DFT results

formula & symmetry & case & method & remark & ²⁵Mg isotropic hyperfine coupling constant [MHz] & anisotropic ²⁵Mg hyperfine coupling constant b (A∥ = a + 2b) [MHz] \\
\hline
MgO & Fm-3m & Sc on Mg's site next to a vacancy of Mg, charge +1, spin 1, about C2v symmetry, nucleus: Mg with 6 O at 2.00 to 2.23 Å, 2.23 Å from the atom with the most spin, mean of 2 alike & r2SCAN on HSE06 geometries & HSE06, which gave the structure, may spread the hole too far; the isotropic part lacks core polarization & 2.19 & -0.31 \\
α-Al2O3 & R-3c & F on O's site next to Mg on Al's site, charge +1, spin 1/2, about C1 symmetry, nucleus: Mg with 1 F at 1.93 Å and 5 O at 1.93 to 2.22 Å, part of the defect, 2.22 Å from the atom with the most spin & DD-PBE0 on HSE06 geometries & HSE06, which gave the structure, may spread the hole too far; the isotropic part lacks core polarization & 2.44 & -0.61 \\